Simulation summary

formula & system & theory & remark & ε$_{vert}$(+1→+2) − E$_{VBM}$(a-InGaZnO$_4$) [eV] & energy gained by relaxing the defect in charge state +2 from the geometry of charge state +1 [eV] & ΔQ (+2/+1) [amu^½ Å] \\
\hline
oxygen vacancy near the a-Al$_2$O$_3$/a-InGaZnO$_4$ interface & a-InGaZnO$_4$ side, 3.9 Å from interface 2, local coordination 3 Ga + 1 Zn & HSE06 hybrid DFT & one site in one model; one charge is only metastable; not converged with the cell's size; an unsure charge correction; a lower structure may be missing; this method missed its lab check; includes rebonding & 1.57 & 2.25 & 20.0 \\